Computed values

## monoclinic CsFe₂S₃ [C2/m, no. 12]
GGA-PBEsol results
lattice parameter along the a axis: 11.33 Å
b-axis lattice constant: 9.425 Å
unit-cell parameter c: 5.167 Å

## tetragonal CaAgF₄ [I4/mcm, no. 140]
GGA-PBEsol results
calculated band gap E_g: 0.00 eV

## tetragonal Fe₂Co₃Ni₃ [P-4m2, no. 115], substitutional Cu impurity at the Fe site (Cu_Fe) (next to 8 Co and 4 Ni), 1 out of 8
GGA-PBEsol results
near-Fermi-level density of states (DOS, window half-width ≈ 0.4 eV): 0.975 states/eV per atom
degree of spin polarisation around E_F: -42.85 %
net spin magnetisation per cell: 44.35 μB
largest on-site spin moment: 2.684 μB

## PtNiAuGa [P4mm]
HSE12s results
near-Fermi-level density of states (DOS, window half-width ≈ 0.4 eV): 0.257 states/eV per atom

## monoclinic BaN₃Cl [P2₁/m, no. 11]
PBEsol+D3 results
remark: doubtful: it includes the strain energy of another functional's geometry
formation energy from the elements: -1.18 eV atom⁻¹

## tetragonal Ag₃CuAl₃ [I4mm, no. 107], substitutional Co impurity at the Ag site (Co_Ag) (next to 4 Ag, 5 Al and 4 Cu), 1 out of 15
MACE-MPA-0 (machine-learned potential) results
substitution energy E_sub: -0.17 eV

## RhCo2NiAl4 [R-3m]
OFR2 results
magnetic moment: 0.19 μ_B/atom

## hexagonal TaCrP [P-62m, no. 189]
r²SCAN results
lattice parameter along the a axis: 6.424 Å
unit-cell parameter c: 3.310 Å
ρ: 11.12 g cm⁻³
mean distance to the closest neighbouring atom: 2.424 Å
average distance between Ta and its 11 nearest neighbours: 2.692 Å

## orthorhombic RuCrP₂ [Pmc2₁, no. 26], (1 1 0) face, 8.1 Å thin film
PBEsol+DMFT results
largest long-lived d-shell local moment in the paramagnetic state: 2.746 μB
largest instantaneous d-shell moment m_inst: 3.171 μB

## Sc5SbSe5 [C2/m], (100) surface, 5.8 Å film
r²SCAN results
electron affinity (EA): 3.61 eV

## monoclinic ordered Zr₀.₈Ti₀.₂C [C2/m, no. 12], substitutional Sc impurity at the Zr site (Sc_Zr) (site 1 of 2), 1 out of 12
r²SCAN results
substitution energy E_sub: 0.97 eV

## RbNaTlBi, (11-20) film, about 11 Å thick (on the ordered crystal's own axes), with Li for the outermost Na
HSE results
calculated minimum direct band gap: 1.222 eV